compound & case & functional & remark & result \\
\hline
polar orthorhombic (Pca21) HfO2 with Ca on 6.25% of the cation sites and Nb on 12.5% of the cation sites & fully relaxed, one Hf26Nb4Ca2O64 special quasirandom structure (SQS), single-domain, x_1 along the long axis and x_3 along P, with P referenced to fluorite & DFT (LDA) & not checked against measurements; linear only in small strains & d33 -1.7 pm/V; d31 -2.1 pm/V; d32 -2.1 pm/V; d15 -0.9 pm/V; d24 10.9 pm/V; d33,f (clamped film, along c) -3.08 pm/V \\
polar orthorhombic (Pca21) HfO2 with La on 3.12% of the cation sites, Y on 3.12% of the cation sites and compensating vacancies on 1.56% of the O sites & stress-free, one quasi-random Hf30LaYO63 cell, single domain, axis 1 the long one and 3 along the polarization as counted from fluorite & DFT-r2SCAN & not checked against measurements & d33 -1.9 pm/V; d31 -3.2 pm/V; d32 -2.4 pm/V; d15 -3.4 pm/V; d24 6.1 pm/V; d33,f (clamped film, along c) -3.55 pm/V \\
wz-ZnO alloyed with S at an anion fraction of 8.33% & Zn48O44S4 supercell, zero stress, monodomain & r2SCAN+rVV10 & this method missed its lab check & d33 11.7 pm/V; d31 -5.9 pm/V; d15 -13.9 pm/V; d33,f (clamped film, along c) 5.75 pm/V \\
Hf0.5Zr0.5O2:Tb (Pca2₁, 6.25% cation-site substitution, 1.56% of O sites vacant for charge balance) & fully relaxed, one Hf15Zr15Tb2O63 special quasirandom structure (SQS), single-domain, x_1 along the long axis and x_3 along P, with P referenced to fluorite & DFT-HSE06 & not checked against measurements & d33 -1.6 pm/V; d31 -3.4 pm/V; d32 -2.2 pm/V; d15 -3.6 pm/V; d24 6.4 pm/V; d33,f (clamped film, along c) -3.23 pm/V \\
Cr-doped wurtzite GaN with Cr on 8.33% of cation sites & 0 GPa, Ga44Cr4N48 quasirandom supercell, single configuration, one polar domain & DFT-HSE06 & the same calculation in r2SCAN+rVV10 missed its lab check & d33 3.4 pm/V; d31 -1.7 pm/V; d15 -2.6 pm/V; d33,f (clamped film, along c) 2.29 pm/V \\
polar orthorhombic (Pca21) Hf0.5Zr0.5O2 with Ga on 6.25% of the cation sites and P on 6.25% of the cation sites & fully relaxed, one Hf14Zr14Ga2P2O64 special quasirandom structure (SQS), single-domain, x_1 along the long axis and x_3 along P, with P referenced to fluorite & DFT (LDA) & not checked against measurements; functionals disagree widely & d33 -0.9 pm/V; d33,f (clamped film, along c) -2.32 pm/V \\
polar orthorhombic (Pca21) ZrO2 with Ho on 6.25% of the cation sites and compensating vacancies on 1.56% of the O sites & stress-free, one quasi-random Zr30Ho2O63 cell, single domain, axis 1 the long one and 3 along the polarization as counted from fluorite & DFT (LDA) & not checked against measurements & d33 -3.5 pm/V; d31 0.8 pm/V; d32 -3.4 pm/V; d15 -1.0 pm/V; d24 9.6 pm/V; d33,f (clamped film, along c) -4.41 pm/V \\
HfO2:Na (Pca2₁, 6.25% cation-site substitution, 4.69% of O sites vacant for charge balance) & fully relaxed, one Hf30Na2O61 special quasirandom structure (SQS), single-domain, x_1 along the long axis and x_3 along P, with P referenced to fluorite & DFT-PBEsol & not checked against measurements; functionals disagree widely & d33 0.3 pm/V; d33,f (clamped film, along c) -0.04 pm/V \\